DFT results

| Compound | Symmetry | Case | Theory | Remark | ε(-1/0) − E$_v$ [eV] | E$_c$ − ε(-1/0) [eV] |
|---|---|---|---|---|---|---|
| F1 O1 Y1 | P2$_1$/c, #14 | F$_{i}$ center | r²SCAN with HSE06 band edges | further charges may be stable | 1.35 | 5.31 |